Computed values

- V3Mn4Al (Im-3m), point defect Vac_{Mn} (q = 0), μ_Mn at the Mn-rich limit: DFT-r2SCAN ΔE_f 2.6 eV
- Y4Al2O9 (P21/c), neutral O vacancy, O-rich: DFT-HSE06 ΔE_f 5.8 eV
- GaVO3 (P-1), point defect Vac_{V} (q = 0), μ_V at the V-rich limit: r²SCAN+U ΔE_f 5.0 eV
- Cu2HgSiS4 (Pmn21), neutral S vacancy, S-rich: DFT-r2SCAN ΔE_f 2.0 eV
- stannite Cu2ZnSiTe4, point defect V_{Cu} (q = 0), μ_Cu at the Cu-rich limit: r²SCAN+rVV10 ΔE_f 0.0 eV
- erbium stannate (Er2Sn2O7) (Fd-3m), point defect V_{O} (q = 0), μ_O at the O-rich limit: DFT-r2SCAN ΔE_f 4.0 eV
- MgZn7Se8 (F-43m), point defect V_{Zn} (q = 0), μ_Zn at the Zn-rich limit: DFT-r2SCAN ΔE_f 3.9 eV
- ilmenite-type ZnGeO3 (R-3), neutral O vacancy, O-rich: DFT-r2SCAN ΔE_f 4.9 eV
- HgCdTe2 (P-4m2), point defect V_{Cd} (q = 0), μ_Cd at the Cd-rich limit: r²SCAN+rVV10 ΔE_f 2.1 eV
- Zn2GeSiP4 (I-4), point defect V_{Zn} (q = 0), μ_Zn at the Zn-rich limit: DFT-r2SCAN ΔE_f 3.4 eV
- Sc4Rh7Ge6 (Im-3m), neutral Rh vacancy, Rh-rich: DFT-r2SCAN ΔE_f 2.2 eV
- Hg2As3Br (C2/c), neutral Br vacancy, Br-rich: DFT-r2SCAN ΔE_f 1.9 eV
- RbCu2TaSe4 (Ama2), point defect V_{Cu} (q = 0), μ_Cu at the Cu-rich limit: DFT-r2SCAN ΔE_f 1.1 eV
- BaCuScSe3 (Cmcm), point defect V_{Se} (q = 0), μ_Se at the Se-rich limit: r²SCAN+rVV10 ΔE_f 3.5 eV
- Zr3AgN (Pm-3m), neutral N vacancy, N-rich: DFT-r2SCAN ΔE_f 5.0 eV
- Rb2NpO4 (I4/mmm), point defect V_{O} (q = 0), μ_O at the O-rich limit: r²SCAN+U ΔE_f 3.6 eV